Simulation summary

With r²SCAN+rVV10, we obtain for FrBrCl2 (space group R-3m) a zz component of the Fr electric-field-gradient tensor in its principal axis system of 11.5 ×10²¹ V/m², an asymmetry parameter of the electric field gradient at Fr of 0.00, a zz component of the Br electric-field-gradient tensor in its principal axis system of 119 ×10²¹ V/m², an asymmetry parameter of the electric field gradient at Br of 0.00, an abs(C_Q) for Br of 891 MHz and a highest nuclear quadrupole resonance frequency of bromine of 445 MHz.